{"formula": "orthorhombic Ba7Al4Ge9", "sg": "No. 42", "case": "neutral Ba-site vacancy (V_{Ba}) (13-fold site), 40-atom cell, from the pure elements", "xc": "mBEEF", "remark": "doubtful: it includes the strain energy of another functional's geometry", "E_form [eV]": 2.2}
{"formula": "delafossite silver gallium oxide", "sg": "No. 166", "xc": "evGW@r2SCAN", "theoretical largest eigenvalue gap in the neighborhood of the Fermi level [eV]": 2.451, "theoretical E_gap (HOMO-LUMO) [eV]": 2.451, "experimental value": "band gap = 2.38 eV (α, delafossite)"}
{"formula": "tetragonal ScZr2Al", "sg": "No. 123", "case": "substitutional Hf on the Zr site (Hf_{Zr}), 12.5% Hf", "xc": "HSE12", "DOS within ~0.4 eV of EF [states/eV per atom]": 0.792}
{"formula": "Ir2Si", "sg": "Pnma", "case": "Sn substituting for Si, 1 in 8", "xc": "HSEsol", "DOS within ~0.4 eV of EF [states/eV per atom]": 0.318}
{"formula": "Pb3SnSe2Te2", "sg": "R3m", "case": "neutral Te-on-Se antisite (next to 6 Pb), 32-atom cell, from the pure elements", "xc": "HSE06", "remark": "doubtful: it includes the strain energy of another functional's geometry", "E_form [eV]": 0.3}
{"formula": "zircon scandium vanadate", "xc": "HSE06", "cell length a [Å]": 6.775, "unit cell dimension c [Å]": 6.098, "experimental value": "a = 6.779, c = 6.135 Å (zircon, 300 K, neutron powder diffraction)"}
{"formula": "TaTe3", "sg": "P21/m", "case": "neutral Ta vacancy (site 1 of 2), 32-atom cell, Ta-rich", "xc": "r2SCAN+D3(BJ)", "E_form [eV]": 2.7}
{"formula": "trigonal Au3CuSn4", "sg": "No. 164", "case": "substitutional Bi on the Sn site (Bi_{Sn}) (site 1 of 4), 1 in 24", "xc": "r2SCAN", "substitution energy [eV]": 0.3}
{"formula": "tetragonal tribarium silicate", "sg": "No. 140", "case": "substitutional Cu on the Si site (Cu_{Si}), 1 in 4", "xc": "r2SCAN", "cell length a [Å]": 7.292, "unit cell dimension c [Å]": 11.37, "doped-site bond distance d_avg, averaged over the 4 nearest neighbours [Å]": 1.808, "relative change in volume per atom [%]": 0.643}
{"formula": "In2GaAs3", "sg": "C2221", "case": "(110) surface, 11.3 Å film", "xc": "HSEsol", "E_vac − E_CBM [eV]": 3.8}
{"formula": "cubic Ba2TbSbO6", "sg": "No. 225", "case": "(110) slab, 8.9 Å film", "xc": "PBEsol", "remark": "doubtful: the run may have ended in a false, metastable or unconverged electronic or spin state", "maximum spin magnetic moment on a single atom [Bohr magnetons]": 5.905}
{"formula": "tetragonal Sc3ZrPd12", "sg": "No. 123", "case": "neutral Pd-site vacancy (V_{Pd}) (site 4 of 5), 32-atom cell, from the pure elements", "xc": "vdW-DF3-opt1", "remark": "doubtful: it includes the strain energy of another functional's geometry", "E_form [eV]": 1.9}
{"formula": "cubic MgZr3O", "sg": "No. 221", "xc": "HSE06", "theoretical E_gap (HOMO-LUMO) [eV]": 0.000}
{"formula": "Cd3Zn3S2Te3Se", "sg": "Pm", "xc": "PET-OMAD-S (machine-learned potential)", "isotropic shear modulus μ (Hill approximation) [GPa]": 19.62, "Hill Young's modulus EH [GPa]": 52.17, "highest zone-center phonon frequency of the computed cell [cm-1]": 294.8, "enthalpy of mixing ΔH_mix from the Pm end members Cd3Zn3S2Se4 and Cd3Zn3S2Te4 [meV/atom]": -1.168, "polycrystalline Poisson's ratio ν (Hill average)": 0.330, "longitudinal sound speed in the polycrystalline material [km s⁻¹]": 3.751}
{"formula": "cubic PdAl2", "sg": "No. 225", "case": "substitutional Pb on the Pd site (Pb_{Pd}), 1 in 16", "xc": "optB88-vdW", "remark": "doubtful", "DOS within ~0.4 eV of EF [states/eV per atom]": 0.340}
{"formula": "pyrite-type iridium oxide", "case": "substitutional Pd on the Ir site (Pd_{Ir}), 1 in 16", "xc": "PBEsol", "substitution energy [eV]": 1.0}
{"formula": "monoclinic Na2Tl3Br5", "sg": "No. 12", "case": "(100) slab, 12.7 Å film", "xc": "GAM", "remark": "doubtful: it includes the strain energy of another functional's geometry", "surface energy σ [J m-2]": 0.2}
{"formula": "hexagonal BaHfAu2Ga2", "sg": "No. 187", "case": "(11-20) slab, 4.4 Å film", "xc": "PBEsol", "DOS within ~0.2 eV of EF [states/eV per atom]": 0.845}
{"formula": "rock-salt CaO", "sg": "Fm-3m", "case": "Cd substituting for Ca, 1 in 16", "xc": "LDA", "theoretical largest eigenvalue gap in the neighborhood of the Fermi level [eV]": 3.623, "theoretical E_gap (HOMO-LUMO) [eV]": 3.623, "experimental value": "undoped CaO (NaCl type, Fm-3m): band gap = 7.0 eV (approximate value)"}
{"formula": "trigonal potassium hexachloroniobate(IV)", "sg": "No. 164", "case": "(10-10) slab, 11.9 Å film", "xc": "PBEsol", "surface energy σ [J m-2]": 0.1}
{"formula": "Mg4PdAl", "case": "(100) film, about 10 Å thick", "xc": "HSE06", "remark": "doubtful", "DOS within ~0.2 eV of EF [states/eV per atom]": 0.373}
{"formula": "rhombohedral Na2PbMnBr6", "sg": "No. 146", "case": "substitutional S on the Br site (S_{Br}) (site 1 of 2), 1 in 18", "xc": "r2SCAN", "net spin magnetic moment per cell [Bohr magnetons]": 14, "maximum spin magnetic moment on a single atom [Bohr magnetons]": 4.606}
{"formula": "PbSnSeTe", "sg": "R-3m", "case": "S substituting for Te (next to 6 Sn), 1 in 8", "xc": "LDA", "remark": "doubtful: it includes the strain energy of another functional's geometry", "substitution energy [eV]": -0.1}
{"formula": "monoclinic Fr2Zn2Te3", "sg": "No. 12", "case": "(010) slab, 6.7 Å film", "xc": "PBEsol", "remark": "doubtful: the cell's symmetry or starting geometry may have kept it from a lower structure", "E_vac − E_CBM [eV]": 2.6}
{"formula": "Cd5Zn3Se6Te2", "sg": "R3m", "case": "neutral Cd-on-Te antisite (next to 4 Cd), 48-atom cell, from the pure elements", "xc": "PET-OMat-S+D3(BJ) (machine-learned potential)", "E_form [eV]": 1.9}
{"formula": "hexagonal thallium bromide", "sg": "No. 194", "case": "(11-20) slab, 11.2 Å film", "xc": "r2SCAN+rVV10+SOC", "E_vac − E_CBM [eV]": 3.3}
{"formula": "hexagonal MgPd3Au3", "sg": "No. 176", "case": "substitutional Cd on the Pd site (Cd_{Pd}), 1 in 12", "xc": "PBEsol", "substitution energy [eV]": -0.1}
{"formula": "rhombohedral ordered Ba0.5Sr0.5Te", "sg": "No. 166", "case": "(10-10) slab, 8.3 Å film", "xc": "PBEsol", "surface energy σ [J m-2]": 0.7}
{"formula": "rhombohedral silver indium selenide", "sg": "No. 166", "case": "substitutional Zn on the In site (Zn_{In}), 25% Zn", "xc": "HSE06", "DOS within ~0.4 eV of EF [states/eV per atom]": 0.280}
{"formula": "orthorhombic Y3Sn7", "sg": "No. 65", "case": "(010) slab, 13.1 Å film", "xc": "MVS", "theoretical electronic band gap [eV]": 0.0}
{"formula": "triclinic Bi5SbSe2Te7", "sg": "No. 1", "case": "substitutional I on the Se site (I_{Se}) (next to 6 Bi), 1 in 4", "xc": "r2SCAN+D3(BJ)+SOC", "remark": "doubtful: it includes the strain energy of another functional's geometry", "substitution energy [eV]": 0.1}
{"formula": "monoclinic ScGaAl6N8", "sg": "No. 6", "case": "neutral Al-site vacancy (V_{Al}) (site 1 of 6), 32-atom cell", "xc": "PBEsol", "remark": "doubtful: the cell, or its vacuum, may be too small for this result", "net spin magnetic moment per cell [Bohr magnetons]": 1, "maximum spin magnetic moment on a single atom [Bohr magnetons]": 0.429}